DFT results

## trigonal B4N2PAs (space group P3m1)
PBE results
C33: 592.7 GPa
C44: 139.9 GPa
Poisson's ratio (Voigt–Reuss–Hill average): 0.220
empirically predicted hardness H_V: 20.34 GPa
isotropic aggregate V_P: 9.774 km/s
transverse acoustic velocity v_T in polycrystalline form: 5.857 km/s

## tetragonal Hf4CN3 (space group I4/mmm), neutral carbon self-interstitial (C(i)), 32-atom supercell
PBEsol results
density of states N(E) averaged over approximately E_F ± 0.4 eV: 0.223 states/eV per atom

## cubic Na2CdPb(110) surface (space group F-43m), 10.6 Å thick film
LDA results
theoretical VBM–CBM gap: 0.00 eV

## tetragonal LaC2(110) surface, 11.2 Å thick film
PBE results
specific surface energy: 0.55 J m-2

## hexagonal MoSeTe (space group P-6m2), neutral selenium-on-tellurium antisite (Se(Te)), 24 atoms per supercell, pure elements as reference
LDA results
defect formation energy: -0.80 eV

## monoclinic ordered Ta0.5Nb0.5P(010) surface (space group Pc), 9.4 Å thick film
r2SCAN results
specific surface energy: 2.32 J m-2

## cubic ordered CuBr0.25Cl0.75 (space group P-43m)
GFN1-xTB (tight binding) results
average electron effective mass: 0.39 m_e

## orthorhombic NbMoCo2Si2 (space group Pmn2_1)
PBE results
V/N: 13.0 Å³/atom

## trigonal TaSiC2 (space group P3m1), gallium atom occupying a silicon lattice site (Ga(Si)) (site 3 of 3), 1 out of 9
LDA results
density of states N(E) averaged over approximately E_F ± 0.4 eV: 0.312 states/eV per atom

## monoclinic ordered In0.25Al0.75As(010) surface (space group Cm), 8.2 Å thick film
HSE06@PBE results
theoretical VBM–CBM gap: 1.80 eV

## tetragonal Cu2TlTe2 (space group I4/mmm), nickel atom occupying a copper lattice site (Ni(Cu)), with 10% nickel
r2SCAN results
density of states N(E) averaged over approximately E_F ± 0.4 eV: 0.378 states/eV per atom

## Al5InN6 (space group P31m), (10-10) surface, 4.8 Å film
r2SCAN results
remark: doubtful: it includes the strain energy of another functional's geometry
specific surface energy: 2.41 J m-2

## rutile NiF2 (space group P42/mnm), S substituting for F, under -0.8% of biaxial strain in the (001) plane, 1 in 16
PBEsol results
lattice parameter along the a axis: 4.597 Å
unit cell dimension c: 3.115 Å
average bond length at the dopant site (3 nearest neighbors): 2.094 Å
change in cell volume per atom: 1.734 %

## NaCl-type YSb(001) surface, 18.3 Å thick film
PET-OMat-S (machine-learned potential) results
specific surface energy: 0.52 J m-2

## orthorhombic MnZnTe2(001) surface (space group Pnnm), 6.3 Å thick film
LDA results
density of states N(E) averaged over approximately E_F ± 0.4 eV: 0.597 states/eV per atom
spin polarization ratio near the Fermi energy: -27.01 %
largest single-site spin moment (m_max): 3.474 μ_B

## orthorhombic TiSiO4(100) surface (space group Cmmm), 12.6 Å thick film
TPSS results
VBM depth below vacuum: 7.64 eV

## tetragonal CuO(101) surface (space group P4_2/mmc), 5.1 Å thick film
LDA results
remark: doubtful: it includes the strain energy of another functional's geometry
specific surface energy: 0.84 J m-2

## trigonal CoPdNi (space group P3m1)
r2SCAN results
density of states N(E) averaged over approximately E_F ± 0.2 eV: 1.019 states/eV per atom
Fermi velocity averaged over the Fermi surface: 3.479 10⁵ m/s
spin polarization ratio near the Fermi energy: -71.77 %
largest single-site spin moment (m_max): 2.089 μ_B

## monoclinic HfTaSSe3 (space group Cm)
r2SCAN+D3(BJ) results
remark: doubtful: it includes the strain energy of another functional's geometry
formation energy: -1.28 eV per atom

## rhombohedral Ca2P(11-20) surface (space group R-3m), 14.6 Å thick film
PBE results
density of states N(E) averaged over approximately E_F ± 0.2 eV: 0.496 states/eV per atom

## In3P2As (space group I-4m2), (100) surface, 4.2 Å film
HSE06@PBE results
VBM depth below vacuum: 5.56 eV

## KLuS2 (space group R-3m), (11-20) surface, 8.0 Å film
r2SCAN results
VBM depth below vacuum: 4.93 eV

## C, sheet
PBE results
lattice parameter along the a axis: 2.466 Å
thickness t measured between outermost atomic centres: 0.000 Å

## ScAl3N4 (space group Pm-3m)
HSE06 results
theoretical maximum bandgap in the neighbourhood of the Fermi energy: 3.433 eV
theoretical energy gap between occupied and unoccupied states: 3.433 eV

## NiSb2 (space group Pnnm), (010) surface, 12.7 Å film
r2SCAN results
density of states N(E) averaged over approximately E_F ± 0.2 eV: 0.512 states/eV per atom

## trigonal Sn3Ge2Si (space group P3m1)
GFN1-xTB (tight binding) results
bulk modulus B_0: 68 GPa

## hexagonal Li6CuAl (space group P-6m2), silver atom occupying a lithium lattice site (Ag(Li)) (site 1 of 2), with 8.33% silver
r2SCAN results
average bond length at the dopant site (12 nearest neighbors): 2.802 Å
change in cell volume per atom: -2.789 %

## monoclinic H4CdZnO4 (space group P2/m)
r2SCAN+D3(BJ) results
lattice parameter along the a axis: 4.537 Å
b lattice parameter: 3.325 Å
unit cell dimension c: 5.839 Å

## monoclinic ordered NiP0.5As0.5 (space group C2/m)
r2SCAN results
density of states N(E) averaged over approximately E_F ± 0.4 eV: 0.440 states/eV per atom

## In3Ga2P3As2 (space group Cm)
PET-MAD-S 1.6 (machine-learned potential) results
bulk modulus B_0: 64 GPa

## ordered Hf0.5Zr0.5S3, sheet
PBEsol results
enthalpy of mixing from the two-dimensional end members ZrS3 and HfS3 of the same structure type: -0.028 meV atom⁻¹

## LaNi2Si2, (100) film, ≈8-Å-thick layer, indices in the ordered crystal's lattice basis
r2SCAN+rVV10 results
WF: 3.82 eV